Computed values

compound	space group	functional	avg. distance from Co to its 14 NNs [angstrom]
Al8CoCu4Rh3	Imm2, #44	r²SCAN	2.716